Within HSE06, CaMg5As4 [P-3m1] is found to have a calculated energy band gap of 1.7 eV.
Within HSE06, Ba3Sn2P4 [P2_1/c] is found to have a calculated energy band gap of 1.3 eV.
Within r2SCAN, TaAs [I41md] is found to have a calculated energy band gap of 0.0 eV.
Within HSE06, ordered MgTe0.75Se0.25 [P-4m2] is found to have a calculated energy band gap of 3.1 eV.
CdBeS2 [Pna21] was studied in HSE06, where its calculated energy band gap equals 3.6 eV.
InAl2N3 [Cmc21] was studied in HSE06, where its calculated energy band gap equals 3.5 eV.
Within r2SCAN, Ca2YO3 [Immm] is found to have a calculated energy band gap of 0.0 eV.
Within HSE06, ordered In0.5Al0.5N [Pna2_1] is found to have a calculated energy band gap of 2.8 eV. In experiments on In0.5Al0.5N (alloy, wurtzite, P63mc), the optical gap is 2.56 eV (film, sputtered on sapphire, degenerate n-type 10^20-10^21 cm-3, Burstein-Moss shifted).